Computed values

Q: What does DFT (PBEsol) give for a two-dimensional structure of HfVSe₂Te₂ (remark: doubtful)?
A: The work function φ is 5.08 eV.

Task: estimate the hybrid DFT (HSE06) result for a two-dimensional structure of zirconium tungsten vanadium selenide Zr₂WVSe₈ (remark: doubtful: this k-mesh is coarse for a metal).
Answer: work function φ 5.51 eV